Simulation summary

PET-OMAD-S (machine-learned potential) predicts that cobalt nickel silicide (CoNiSi4) [P4/mmm] (-0.8% strain applied along the [100] axis) has an E_strained − E_unstrained of 0.538 meV/atom and a σ_uniaxial (tensile > 0) of -1.708 GPa. PET-OMAD-S (machine-learned potential) predicts that HP3-silicon(IV) sulfide (+1.6% isotropic strain within the (001) plane) has an E_strained − E_unstrained of 0.736 meV/atom and a half-trace of the in-plane stress tensor (compression negative) of 0.227 GPa. DFT (PBEsol) gives Li16TaNbP8O [R3] (+1.5% isotropic strain within the (0001) plane) an E_strained − E_unstrained of 1.593 meV/atom and a half-trace of the in-plane stress tensor (compression negative) of 1.238 GPa. DFT (PBE) gives lanthanum lutetium aluminum oxide (LaLuAl2O6) [Pmma] (ε_biax = -3.6% in the (010) plane, all other strains zero) an E_strained − E_unstrained of 45.50 meV/atom and a half-trace of the in-plane stress tensor (compression negative) of -20.24 GPa.